Calculated properties

PBEsol run on ordered Ta0.5Nb0.5C in No. 166, (0 1 0) face, d_slab = 6.3 Å finished: average DOS within approximately ±0.2 eV of the Fermi level = 0.415 states/eV per atom